First-principles data

When the phosphorus–phosphorus complex (P_In–P_In) in zinc-blende indium phosphide [F-43m] (charge +2, atom: P with 4 P at 2.22 to 2.67 Å, part of the defect) is calculated with r2SCAN ΔSCF (remark: such values missed their lab check, which had only other elements; one k-point can split like atoms by about 0.3 eV), the change in phosphorus 2p binding energy from its perfect-crystal value is 2.37 eV, the initial-state component of the phosphorus 2p XPS chemical shift, referenced to the defect-free host is 2.21 eV and the screening contribution to the P 2p binding-energy shift with respect to the pristine crystal is 0.16 eV.

When the phosphorus–vacancy complex (P_N–V_Ga) in wurtzite gallium nitride [P63mc] (charge -3, atom: P with 3 Ga at 2.23 to 2.24 Å, part of the defect) is calculated with PBEsol ΔSCF on r2SCAN geometries (remark: such values missed their lab check, which had only other elements), the P 2p BE shift referenced to the phosphorus-on-gallium defect with charge +2 is -7.30 eV.

When the cadmium–sulfur complex (Cd_Ga–S_P) in 3C-gallium phosphide (charge 0, atom: P with 3 Ga at 2.32 to 2.33 Å and 1 Cd at 2.48 Å, 2.5 Å from the defect) is calculated with HSE06 ΔSCF on r2SCAN geometries (remark: such values missed their lab check, which had only other elements; one k-point can split like atoms by about 0.3 eV), the change in phosphorus 2p binding energy from its perfect-crystal value is -0.41 eV.

When the hafnium–phosphorus complex (Hf_Si–P_Si) in beta-silicon nitride (charge -1, atom: P with 3 N at 1.62 to 1.71 Å and 2 Si at 2.47 Å, part of the defect) is calculated with HSE06 ΔSCF on r2SCAN geometries (remark: such values missed their lab check, which had only other elements), the P 2p BE shift referenced to the phosphorus-on-silicon defect with charge +1 is -3.78 eV.